Q: What does optPBE-vdW give for Np₂Rh₂Al (P4/mbm, No. 127)?
A: The D(E) averaged from about 0.2 eV below to about 0.2 eV above E_F is 2.543 states/eV per atom, the spin polarization near E_F is 72.92 % and the highest spin moment of any atom is 3.467 μB.

Q: What does r²SCAN give for In4AlPBi4 (Imm2) (on the lattice of In4AlPSb4)?
A: The D(E) averaged from about 0.2 eV below to about 0.2 eV above E_F is 0.048 states/eV per atom.

Q: What does GGA-PBEsol give for NbAu (P4/mmm, No. 123)?
A: The D(E) averaged from about 0.2 eV below to about 0.2 eV above E_F is 0.871 states/eV per atom, the mean magnitude of the group velocity on the Fermi surface is 5.339 10⁵ m/s, the G_VRH is 67.20 GPa, the isotropic Young's modulus in the Voigt–Reuss–Hill (VRH) scheme is 181.2 GPa, the elastic stiffness constant C11 is 273.2 GPa and the elastic stiffness constant C12 is 123.0 GPa.

Task: estimate the r²SCAN result for Zr₃CO (R-3, No. 148) (in the unit cell of Zr₃NO).
Answer: D(E) averaged from about 0.2 eV below to about 0.2 eV above E_F 0.395 states/eV per atom